DFT results

[r²SCAN] Na12Mg2In8Ge2Se5S19 (space group Pm): mass density = 3.94 g/cm^3, energy relative to competing phases = 49 meV per atom, cohesive energy = 3.39 eV/atom
[r²SCAN] Cu2CdSiSe4 (space group I-42m): mass density = 5.41 g/cm^3, energy relative to competing phases = -2 meV per atom, cohesive energy = 3.43 eV/atom
[r2SCAN+rVV10] lanthanum sesquioxide (La2O3) (space group R-3c): mass density = 6.22 g/cm^3, energy relative to competing phases = 62 meV per atom, cohesive energy = 7.06 eV/atom [observed: La2O3 (P-3m1): density = 6.51 g/cm³ (approximate), cohesive energy = 7.0141 eV per atom (0 K)]
[GGA-PBEsol] Mo2ZnN (space group P63/mmc): mass density = 9.12 g/cm^3, energy relative to competing phases = 160 meV per atom, density of states at the Fermi level = 0.39 per eV per atom
[r²SCAN] Cu2Co2Te5Se (space group Pmmn): mass density = 7.12 g/cm^3, energy relative to competing phases = 86 meV per atom, cohesive energy = 3.20 eV/atom, density of states at the Fermi level = 0.36 per eV per atom
[r2SCAN+rVV10] NaNb4W2Bi (space group P4/nmm): mass density = 10.10 g/cm^3, energy relative to competing phases = 122 meV per atom, cohesive energy = 5.96 eV/atom, density of states at the Fermi level = 0.69 per eV per atom
[r²SCAN] Zn7Al22O40 (space group P1): mass density = 4.33 g/cm^3, energy relative to competing phases = 28 meV per atom, cohesive energy = 5.93 eV/atom
[r2SCAN+rVV10] Li4CdZnIn4Se4S6 (space group P21/m): mass density = 4.11 g/cm^3, energy relative to competing phases = 40 meV per atom, cohesive energy = 3.47 eV/atom
[r²SCAN] Nb3Co2Au3 (space group P2/m): mass density = 12.76 g/cm^3, energy relative to competing phases = 113 meV per atom, cohesive energy = 4.91 eV/atom, density of states at the Fermi level = 0.61 per eV per atom
[r2SCAN+rVV10] AlTi2Se4 (space group C2/m): mass density = 5.33 g/cm^3, energy relative to competing phases = 63 meV per atom, cohesive energy = 4.65 eV/atom, density of states at the Fermi level = 0.31 per eV per atom
[r2SCAN+rVV10] Fe3Se7 (space group P21/c), non-spin-polarized: mass density = 6.95 g/cm^3, cohesive energy = 3.65 eV/atom, density of states at the Fermi level = 0.097 per eV per atom
[r2SCAN+rVV10] (H3O)Ti2O3(HF)F3·2H2O (space group P-1): mass density = 2.47 g/cm^3, energy relative to competing phases = 55 meV per atom, cohesive energy = 4.47 eV/atom
[r²SCAN] LaPd2 (space group I4/mmm): mass density = 9.08 g/cm^3, energy relative to competing phases = 31 meV per atom, cohesive energy = 4.87 eV/atom, density of states at the Fermi level = 0.30 per eV per atom
[r2SCAN+rVV10] Ba2N (space group P-3m1): mass density = 4.73 g/cm^3, energy relative to competing phases = 78 meV per atom, cohesive energy = 3.64 eV/atom, density of states at the Fermi level = 0.45 per eV per atom
[r²SCAN] ordered Hf0.2Ti0.8N (space group P63/mmc): mass density = 7.38 g/cm^3, energy relative to competing phases = 29 meV per atom, cohesive energy = 6.81 eV/atom, density of states at the Fermi level = 0.40 per eV per atom
[r2SCAN+rVV10] W2Se3S4 (space group P1), non-spin-polarized: mass density = 5.97 g/cm^3, cohesive energy = 4.71 eV/atom
[r2SCAN+rVV10] Ta7Te4Se9 (space group R3): mass density = 9.07 g/cm^3, cohesive energy = 5.40 eV/atom
[r²SCAN] Zr5N2 (space group C2/c): mass density = 6.62 g/cm^3, energy relative to competing phases = 17 meV per atom, cohesive energy = 6.60 eV/atom, density of states at the Fermi level = 0.58 per eV per atom
[r²SCAN] WIr2 (space group Pnma): mass density = 21.50 g/cm^3, energy relative to competing phases = -22 meV per atom, cohesive energy = 7.77 eV/atom, density of states at the Fermi level = 0.25 per eV per atom
[r2SCAN+rVV10] BaB2S (space group P4/nmm): mass density = 4.25 g/cm^3, energy relative to competing phases = 21 meV per atom, cohesive energy = 5.72 eV/atom
[r²SCAN] Na4Pb2Si3O12 (space group R-3c): mass density = 4.74 g/cm^3, energy relative to competing phases = 30 meV per atom, cohesive energy = 4.89 eV/atom
[r²SCAN] NaLiMgZn2Sn2S8 (space group P-4): mass density = 3.24 g/cm^3, energy relative to competing phases = 70 meV per atom, cohesive energy = 3.44 eV/atom
[r2SCAN+rVV10] K2Se3S22 (space group C2): mass density = 2.20 g/cm^3, energy relative to competing phases = 49 meV per atom, cohesive energy = 3.01 eV/atom
[r2SCAN+U] LiMg5NiScO8 (space group P4/mmm): mass density = 3.98 g/cm^3, energy relative to competing phases = 24 meV per atom